harmonic transition-state theory on r²SCAN+rVV10//rev-vdW-DF2 predicts that *Ir(CH2CHCH2)3 → *Ir(CH2CHCH2)2(CH2CHCH) + *H on Ir(211) predosed with oxygen to 7.7 atoms nm⁻² (lateral cell area: 1.82 nm²) (remark: the same calculation in rev-vdW-DF2 missed its lab check on clean surfaces' barriers; may be too fast, as any rise to the separated fragments isn't counted) has a lg(k_fwd/s⁻¹) at 200 °C of 10.3, a lg(k_fwd/s⁻¹) at 300 °C of 10.5, a lg(k_fwd/s⁻¹) at 400 °C of 10.7 and a log10(sr) at 300 °C, with sr the reactive sticking coefficient without blocking by the layer of 0.0.
harmonic transition-state theory on RPBE//rev-vdW-DF2 gives the reaction CH3CH2OH* → CH3CHOH* + H* on Ru(0001) precovered with 4.9 C2H5 per nm² (1.02 nm² cell) (remark: the layer has a lower arrangement that the search missed; the barrier may be too high, as the path starts above the reactants' lowest state; the search may have missed a lower arrangement of the layer; the reactant is unbound in this method, so this means little) a lg(k_fwd/s⁻¹) at 200 °C of -1.4, a lg(k_fwd/s⁻¹) at 300 °C of 1.1 and a lg(k_fwd/s⁻¹) at 400 °C of 2.8.
harmonic transition-state theory on rev-vdW-DF2 gives on Mo(110), the step Mo(cyclo-C(CHCH3)CHCHCHCHCH)(a) → Mo(a) + cyclo-C(CHCH3)CHCHCHCHCH(a) (remark: this method missed its lab check on barriers; an adsorbate's ring lies on the surface, and has nearly left its metal; close to its periodic image, so may depend on the cell's size) a lg(k_fwd/s⁻¹) at 200 °C of 7.0, a lg(k_fwd/s⁻¹) at 300 °C of 8.1 and a lg(k_fwd/s⁻¹) at 400 °C of 8.9.
harmonic transition-state theory on r²SCAN+rVV10//rev-vdW-DF2 predicts that the reaction HCOOH* → CHOH* + O* on Rh(211) precovered with 5.6 Cl per nm² (1.07 nm² cell) (remark: the same calculation in rev-vdW-DF2 missed its lab check on clean surfaces' barriers; the barrier may be too high, as the path starts above the reactants' lowest state; the slab's lower magnetic state isn't used) has a lg(k_fwd/s⁻¹) at 200 °C of -4.8, a lg(k_fwd/s⁻¹) at 300 °C of -1.9, a lg(k_fwd/s⁻¹) at 400 °C of 0.2, a log10 of the reverse rate coefficient in s⁻¹ per surface site at 300 °C, for unit coverages of the reacting species of 4.1 and a log10(sr) at 300 °C, with sr the reactive sticking coefficient without blocking by the layer of -12.2.